DFT results

DFT-PBEsol run on Ti4MoBi (C2/m) finished: atomic volume = 17.3 Å^3/atom
DFT-r2SCAN run on InGa3As2Sb2 (Cm) finished: atomic volume = 27.2 Å^3/atom